Rb₂SI₄ in I4/mmm, #139 by DFT-LDA -> calculated lowest direct bandgap 1.570 eV
BeAs₂ in C2/c, #15 by HSE -> calculated lowest direct bandgap 1.078 eV, harmonic average of the effective mass of holes over crystal directions 0.217 m_0
vacancy-ordered double perovskite potassium chlorostannate in Fm3̄m, #225, under biaxial strain of +2% in the (001) plane, other dimensions fixed by DFT-LDA -> calculated lowest direct bandgap 1.983 eV
magnesium titanium trioxide (MgTiO₃) in P4mm, #99 by GW (G₀W₀@PBE) -> calculated lowest direct bandgap 5.065 eV; vs experiment: MgTiO3 (R-3): band gap 3.7 eV (298 K)
SeOCl₂ in P2₁/m, #11 by HSE06+D3(BJ) -> calculated lowest direct bandgap 4.443 eV, median of the energy distribution of optical transitions 8.362 eV
C₂H₆Br₅SeTa in Cmc2₁, #36, at 4 gigapascals by DFT-LDA -> calculated lowest direct bandgap 1.640 eV
Ga₂InPAs₂ in P3m1, #156 by mTASK -> calculated lowest direct bandgap 1.179 eV
monoclinic L-histidine (C₆H₉N₃O₂) by HSE12s -> calculated lowest direct bandgap 5.574 eV, harmonic average of the effective mass of holes over crystal directions 3.045 m_0